* gas-phase WF5(NH2) fragmenting into WF4(NH2) and atomic fluorine: ωB97M-V//ωB97X-D3(BJ) (remark: not checked against measurements) ΔE_diss(0 K) 4.27 eV
* solution-phase oxidation by HO2⁻ of the Ge–Si linkage in GeH(SiH3)(OH)–SiH3 (a cluster mimicking SiGe, with water as solvent), 3 extra explicit H2O, [etchant] = 1 M, multistep oxidation pathway: ωB97M-V/C-PCM//B3LYP-D4 (remark: this method missed its lab check; the change with temperature is unreliable; ωB97M-V's barriers for Ge and SiGe are far above those from measured etch rates) common logarithm of the transition-state theory (TST) rate per bond per second in 1 molar etchant at 80 °C 7.7
* gaseous WCl3Br⁺, doublet, cation of: bromotrichlorotungsten: ωB97X-D3(BJ) zero-point energy 0.141 eV, lowest harmonic frequency 79 1/cm, harmonic wavenumber of the highest-frequency mode 489 1/cm
* wurtzite AlN in P6_3mc, K substitutional on Al: DD-RSH-CAM PL FWHM (300 K, electron capture, initial charge -1) 0.67 eV
* H/Si(100)-(2×1) (1 ML, one H per dimer atom), Si atom (in C8H11O2Si; bonded to 2 O and C, and to Si of the surface) of the adsorbed product of the step Si-H* + SiPh(OMe)3 → Si-SiPh(OMe)2* + MeOH, coverage 0.85 × 10¹⁴ cm⁻²: r2SCAN ΔSCF on r2SCAN+rVV10 geometries (remark: its lab check passed, but had no case like this; the product may have lower forms) Si 2p3/2 binding energy (referenced to the vacuum level of the adsorbate-free surface, calibrated to one measured line) 105.57 eV, Si 2p3/2 binding energy shift relative to the substrate peak 1.72 eV, Si 2p3/2 core-level shift excluding final-state screening, relative to the same line of the substrate 0.49 eV, Si 2p3/2 final-state shift vs. the substrate line 1.23 eV
* Ca5Au4 in P21/c, r2SCAN structure, axes c < a < b: r2SCAN + Boltzmann transport with a constant mean free path (remark: this method missed its lab check; the bands' parts of the mean Hall coefficient nearly cancel, so unequal scattering could change even its sign) orientation-averaged normal Hall coefficient at 295 K (low field, negative for n-type conduction) -2.23 ×10⁻¹⁰ m³/C
* RhSi in Pnma, (102) facet, outer planes as cut: Si/Rh/Rh/Si at depths of 0.0/0.6/1.1/1.7 Å, axes: 5.6 × 3.1 × 6.4 Å: RPBE//rev-vdW-DF2 (remark: not checked against measurements) electron work function 4.57 eV
* Na in P6_3/mmc, cell and coordinates from the r²SCAN meta-GGA: HSE06 + Boltzmann transport with a constant mean free path (remark: the same calculation in r2SCAN missed its lab check) 295 K Hall concentration (unsigned, from the mean Hall coefficient) 2.65 ×10²² cm⁻³, Hall mobility per nm of mean free path at 295 K 1.65 cm²/(V s)
* bare ruthenium(0001), reaction HfCpCl3 → Hf(C5H5)Cl2* + Cl* (HfCpCl3 = trichloro(cyclopentadienyl)hafnium) at a full inhibitor layer of (dimethylamino)trimethylsilane (bound by SiMe3(NMe2) → SiC5H14N* + ½ H2; 1.9 per nm²), 1.57 nm² surface unit cell: rev-vdW-DF2//r2SCAN+rVV10 (remark: not checked against measurements; from a constrained structure, not a true saddle; the inhibitors move aside, over an unknown barrier; the top may be a constrained point on the way into the layer) transition-state energy referenced to the reactants at infinite separation 0.07 eV, increase in TS energy caused by the inhibitor, relative to the uninhibited surface, each at its best site 2.46 eV
* adsorbed CH2OH on Al/Sc-terminated Al3Sc(111): rev-vdW-DF2 shortest C–Al bond length between adsorbate and surface 2.14 angstrom, shortest C–Sc bond length between adsorbate and surface 2.67 angstrom, shortest O–Sc bond length between adsorbate and surface 2.17 angstrom, d_C–H of the adsorbed species 1.10 angstrom, d_C–O of the adsorbed species 1.49 angstrom, d_O–H of the adsorbed species 0.98 angstrom
* TS2 (MoO2(OH)-OMoO2OH + HCl, Mo–O cleavage, MoO3 cluster model, aq.), 3 further explicit waters, etchant at 1 mol/L, its parts already together, a path on which the metal first binds the new group; at this point: H transfer: B3LYP-D4/C-PCM Mo–O(leaving group) distance 2.007 angstrom, magnitude of the imaginary frequency ν‡ 634 1/cm
* (110) surface of non-polar orthorhombic (Pbcn) ZrO2, with water at a chemical potential of -1.0 eV from a free molecule's energy at 0 K, lowest termination found: r2SCAN+rVV10 (remark: not checked against measurements; the Pbcn crystal isn't quite a minimum) water coverage 5.1 H2O per nm²
* gas-phase reaction Si(OMe)4 + H2S → Si(OMe)3(SH) + MeOH: transition-state theory on ωB97M-V//PBE0-D3(BJ) (remark: not checked against measurements; the barrier from the reactants' complex may be much higher) log10(k′/s⁻¹), with k′ the pseudo-first-order rate constant at 100 Pa co-reactant and 200 °C -12.3, log10(k′/s⁻¹), with k′ the pseudo-first-order rate constant at 100 Pa co-reactant and 300 °C -9.8, log10(k′/s⁻¹), with k′ the pseudo-first-order rate constant at 100 Pa co-reactant and 400 °C -8.0
* zinc-blende InAs, interstitial P atom: r2SCAN+rVV10 nearest-neighbor P-As distance (charge state +1) 2.31 angstrom
* non-crystalline In–Ga–Zn oxide with [In]:[Ga]:[Zn] = 2:2:1, O atom (bonded to 2 In, 1 Ga and 1 Zn at 1.90 to 2.19 Å), defect-free, melt-quenched sample 5: LAK on r2SCAN geometries (remark: such values missed their lab check; a learned potential made the glass) ¹⁷O QCC (C_Q) 1.74 MHz
* CHCHCHCHC(ads) on Si-terminated TiSi2(111), C54 phase: RPBE//rev-vdW-DF2 (remark: the same calculation in rev-vdW-DF2 missed its lab check; the surface itself rearranges) formation energy w.r.t. CH4(g) + H2(g) 6.88 eV
* gaseous LuCl2, name: lutetium dichloride: ωB97X-D3(BJ) zero-point energy 0.047 eV
* sapphire (Al2O3), complex of an interstitial H atom and a C substitutional on O, ground-state structure at each charge state q: DD-r2SCAN (remark: not checked against measurements) lowest principal value of the force dipole tensor at defect charge q = -1, Fermi level at the top of the valence band (positive when it dilates the crystal) 7.1 eV, intermediate principal component of the defect elastic dipole in charge state -1, Fermi energy at the valence-band maximum, positive for a defect that expands the host 16.1 eV, highest elastic dipole principal value for the defect with charge -1, Fermi level at the top of the valence band (expansion positive) 18.6 eV
* pseudomorphic Cu overlayer on W(100): RPBE (remark: the same calculation in r2SCAN+rVV10 missed its lab check on wetting) ΔE per atom for adding monolayer 1 from unstrained bulk metal (< 0 for wetting) -0.56 eV, formation energy per atom of monolayer 2 relative to the unstrained bulk metal -0.25 eV, formation energy per atom of monolayer 3 relative to the unstrained bulk metal 0.18 eV, change in surface energy on adding the first monolayer, relative to the bulk metal -0.88 J/m², adsorption energy per atom of the first monolayer, free-atom reference (positive = exothermic) 3.60 eV, energy per atom to bury the first monolayer beneath the top substrate layer 1.67 eV
* single-atom W adsorbate on the Se face of unsupported Janus 2H WSSe monolayer: rev-vdW-DF2 (remark: the same atoms are lower as another defect; not checked against measurements) binding energy of the free neutral atom to the sheet (positive if bound) 1.23 eV
* AlCl2(OCH2CF3) → AlCl2 + OCH2CF3 (gas phase): r2SCAN-D4//ωB97X-D3(BJ) (remark: not checked against measurements) ΔE_diss(0 K) 4.78 eV
* MgO in Fm-3m, complex of an interstitial H atom and an interstitial H atom, ground-state structure at each charge state q: DFT-r2SCAN (remark: the pair may not be bound; not checked against measurements) relaxation volume ΔV_rel of the -2 charge state, Fermi energy at the valence band edge 23.5 Å3, defect relaxation volume in charge state -2 at E_F = E_CBM 3.9 Å3, min. slope of formation energy vs. (001) biaxial tensile strain across orientational variants of the defect, q = -2, E_F = VBM -403 meV/%, max. slope of formation energy vs. (001) biaxial tensile strain across orientational variants of the defect, q = -2, E_F = VBM -306 meV/%, minimum ∂E_form/∂ε over orientations, uniaxial tension along [110] with lateral relaxation, charge state -2, Fermi level at E_v -194 meV/%, strain coefficient of the formation energy (tension positive) for uniaxial loading along [110] with free lateral relaxation, most positive over orientations, charge -2, Fermi level at E_V -145 meV/%
* dissociative attachment process e + SiHFI → I⁻ + SiHF in the gas phase: B2GP-PLYP-D3(BJ)//ωB97X-D3(BJ) (remark: not checked against measurements) 0 K thermochemical threshold energy -0.96 eV
* Au in Fm-3m, Pt substitutional: RPBE (remark: the same calculation in PBEsol missed its lab check) one third of the trace of the isotropic elastic dipole tensor, Tr(P)/3 (positive if the defect expands the lattice) -2.3 eV
* β-Si3N4(0001) with 6.0 NH2/nm² and 6.0 NH/nm², band of the N-H stretch of weakly hydrogen-bonded NH bonded to two Si (mixed with the antisymmetric N-H stretch of NH2 bonded to Hf and Si; one mode per cell) at the reacting site after the step N-H* + Hf(NEtMe)4 → N-Hf(NEtMe)3* + HNEtMe, 1.5 nm² supercell: r2SCAN+rVV10 (remark: the product may have lower forms) d_avg of the bonds involved in the stretching mode 1.012 angstrom, Cartesian spring constant between the bonded atoms along the internuclear axis 41.1 eV/Å², participation of the named motion in the band 68 %, length of the H···N hydrogen bond 2.22 angstrom
* WC-type TaN, Cr substitutional on Ta: RPBE (remark: not checked against measurements) P_min, lowest principal value of the elastic dipole tensor P_ij (P > 0 for expansion) -13.1 eV, middle principal value of the elastic dipole tensor P_ij (positive = expands the crystal) -7.9 eV, maximum eigenvalue of the elastic dipole tensor P_ij (positive = expansive) -7.9 eV
* clean α-Fe2O3(01-12) surface, reaction Fe(acac)2* + Hacac(g) → Fe(acac)3* + H* (on O) at a top Fe atom (originally bonded to 5 O), surface unit cell of 1.35 nm²: HSE06-D3(BJ)//r2SCAN+rVV10 (remark: not checked against measurements; a state may be metastable; crowded by its periodic images) ligand uptake energy (negative = exothermic) -1.68 eV
* dried amorphous SiO2 surface with strained, exposed Si and a free OH density of 1.4 nm⁻², C atom (in C2H6In; bonded to 3 H and In; one of 2 alike) of reacted InMe3 (split into C2H6In (on O) and CH3 (on Si)), coverage 0.69 × 10¹⁴ cm⁻²: r2SCAN ΔSCF on r2SCAN+rVV10 geometries (remark: not checked against measurements; one small patch, and a learned potential made the glass; the surface is metastable, as it has a lower form; other products may be lower) C 1s core-level shift (CLS) referenced to C with 3 H and one In as bonded neighbors in the free TMIn molecule 0.33 eV, initial-state part of the C 1s shift (relative to C bonded to 3 H and In in gaseous InMe3) 1.08 eV, final-state (screening) part of the C 1s shift (relative to C bonded to 3 H and In in gaseous InMe3) -0.75 eV
* clean (111) surface of Rh, reaction SiH3* → SiH2* + H* (further dissociation; following SiH4 → SiH3* + H*; the grafted Si is bonded to three Rh of the surface), surface cell area 0.99 nm²: r2SCAN+rVV10 (remark: not checked against measurements; a ligand had already left the adsorbed group, unlike in the equation; r2SCAN+rVV10's magnetism here may be an artefact; the starting fragment isn't quite the equation's) reaction energy, E(products) − E(reactants) 0.19 eV, ΔE_rxn, product at the best site found 0.03 eV
* Al2O3/Al0.25Ga0.75N(0001), O atom (bonded to 3 Al at 1.76 to 1.86 Å; 3.2 Å from the defect's centre; 5.2 Å into the amorphous Al2O3 from the interface at the Ga face (0001) of Al0.25Ga0.75N) at an O vacancy (charge +2; 3.9 Å into the amorphous Al2O3 from the interface at the N face (000-1) of Al0.25Ga0.75N) in a stack: r2SCAN ΔSCF on HSE06 geometries (remark: atoms' shifts narrowly missed their lab check; one small model of the interface; the glass has partly ordered; includes a wider rearrangement of the stack; atoms move off their sites) oxygen 1s binding energy minus its average over the interior of the amorphous Al2O3 lacking the defect 1.15 eV
* two-atom system of uncharged Mg and Lu in free space, Φ = V/V_C, with V_C the bare-nucleus Coulomb repulsion, lowest electronic state found: scalar-relativistic r2SCAN (remark: not checked against measurements) ratio of the interatomic potential to the unscreened nuclear Coulomb repulsion at 0.6 Å 0.0329, ratio of the interatomic potential to the unscreened nuclear Coulomb repulsion at 0.7 Å 0.0222, ratio of the interatomic potential to the unscreened nuclear Coulomb repulsion at 0.8 Å 0.0156, ratio of the interatomic potential to the unscreened nuclear Coulomb repulsion at 0.9 Å 0.0114, ratio of the interatomic potential to the unscreened nuclear Coulomb repulsion at 1 Å 0.00853, ratio of the interatomic potential to the unscreened nuclear Coulomb repulsion at 1.1 Å 0.00636
* gas-phase reaction VPhCl3 → VCl3 + Ph: PBE0-D3(BJ) V-C internuclear distance to the outgoing ligand in the undissociated reactant 1.962 angstrom, total Wiberg-Mayer bond order to the leaving ligand 0.94, inverse compliance constant of the breaking bond 243 N/m, QTAIM charge of the leaving ligand in the reactant -0.24 e, electronic dissociation energy to unrelaxed fragments 246 kJ/mol